{"compound": "Nb (columbium)", "system": "palladium at a substitutional site", "method": "DFT (PBEsol)", "remark": "this method makes the host too soft in shear; this method missed its lab check", "slope of the formation energy with tensile biaxial strain in the (110) plane [meV/%]": 21, "slope of the formation energy with tensile strain under uniaxial stress along [100] [meV/%]": 13}